Simulation summary

An O atom (bonded to 2 In and 2 Ga at 2.02 to 2.24 Å) in InGaZnO$_4$ (amorphous, low density, 5.24 g/cm³) (quenched structure 3, no defects) was studied in r2SCAN with semicore states (remark: such values missed their lab check; a learned potential made the glass), where its ¹⁷O quadrupolar coupling constant C_Q equals -3.10 MHz.